{"compound": "two-step thermal ALD of Rh on the Rh(111) substrate (A: Rh(Me-amd)(CO)2, B: B2H6)", "system": "doses: 10 Pa for 2 s then 100 Pa for 10 s, with 5 s purges, Me-amd: N,N'-dimethylacetamidinate", "method": "a mean-field microkinetic model on rev-vdW-DF2 (worse than guessing on published processes)", "remark": "this model missed its lab check; the model has no sink for the precursor's carbon, so any that stays limits growth; saturation is unsure, as dense layers rebuild the surface; unlimited, CVD-like growth from an endless supply of gas, with solid B favoured", "net Rh GPC at 300 °C [atoms/nm²]": 3.5, "net Rh GPC at 400 °C [atoms/nm²]": 28}